Simulation summary

YScInGaN4 in P2/m by DFT (LDA) => elastic-constant Debye temperature TD 517.6 K
tetragonal SrPbHfTiO6 in I-4, #82 by DFT-PBEsol => E_f -3.0 eV atom⁻¹
monoclinic GeSi2O6 in C2, #5, point defect Vac_O× (site 2 of 3), 36-atom cell, from the pure elements by DFT-PBEsol (remark: doubtful: it includes the strain energy of another functional's geometry) => defect formation energy 5.3 eV
trigonal SnSiGe2 in P3m1, #156, (11-20) face, 4.1 Å film, hydrogen-capped by DFT (LDA) => surface energy referenced to the bulk and molecular H2 0.246 J/m^2